RuRhGa$_2$ (space group P4/mmm, no. 123), neutral rhodium on the gallium site, pure-element reservoirs, 32-atom supercell; PET-OMAD-S (machine-learned potential); formation energy: 1.8 eV
BaSrAl4O8 (space group P1); GAM (remark: doubtful: the cell and its end members may not have kept one structure); energy of mixing from SrAl2O4 and BaAl2O4 in the C2 structure: 4.113 meV/atom
Ti2TaGe (space group P4/mmm), (110) surface, 4.7 Å film; DFT (r2SCAN); density of states within about 0.2 eV of the Fermi level: 1.280 states/eV per atom
B11 TiAu, magnesium incorporated on the titanium sublattice, sublattice concentration 1/16; DFT-PBEsol; density of states within about 0.4 eV of the Fermi level: 0.681 states/eV per atom
Ti$_2$MoC$_3$ (001) surface (space group Pnma, no. 62), t$_{film}$ = 9.1 Å; DFT (LDA); work function: 4.5 eV
Cu$_3$VSe$_2$Te$_2$ (space group Cmm2, no. 35), neutral copper vacancy (site 1 of 2), 32-atom host supercell; DFT (r2SCAN); mean outward shift of the defect site's first shell of neighbours: -0.054 Å; largest shift of a host atom: 0.127 Å
ordered Mg$_{0.5}$Zn$_{0.5}$S (space group Pna2$_1$, no. 33), oxygen incorporated on the sulfur sublattice (site 2 of 2), sublattice concentration 1/16; DFT (LDA); computed widest gap near the Fermi level: 2.450 eV; computed gap between filled and empty levels: 2.450 eV
SrN (space group C2/m), (001) surface, 19.9 Å film; hybrid DFT (HSE06); density of states within about 0.2 eV of the Fermi level: 0.373 states/eV per atom